DFT results

Task: estimate the optB88-vdW//rev-vdW-DF2 result for the reaction Ru(MeCp)2(g) + CH3CH(CH3)OH(g) → Ru(s) + CH3C(CH3)O(g) + 4 CH3CCH(g) (remark: this method missed its lab check, putting depositions too far uphill).
Answer: reaction energy (electronic) 6.89 eV, reaction free energy ΔG(T = 200 °C, pi = 1 bar for each gas) 3.62 eV, reaction free energy ΔG(T = 300 °C, pi = 1 bar for each gas) 3.01 eV and reaction free energy ΔG(T = 400 °C, pi = 1 bar for each gas) 2.41 eV

Q: What does rev-vdW-DF2 give for the reaction 4 [Al(N(CH3)2)3]2(g) + RuCl2(CO)3(g) → RuAl6(s) + 2 AlCl(g) + 12 HN(CH3)2(g) + 12 CH3NCH2(g) + 3 CO(g) (remark: this method missed its lab check, putting depositions too far uphill)?
A: The reaction energy (electronic) is 28.57 eV, the reaction free energy ΔG(T = 200 °C, pi = 1 bar for each gas) is 7.73 eV, the reaction free energy ΔG(T = 300 °C, pi = 1 bar for each gas) is 3.74 eV and the reaction free energy ΔG(T = 400 °C, pi = 1 bar for each gas) is -0.22 eV.